Computed values

We ran rev-vdW-DF2 on the neutral V_Te defect in hexagonal W3MoS6Te2 in P-6m2 (36 atoms per supercell, pure elements as reference) and found that its ΔE_f is 0.94 eV.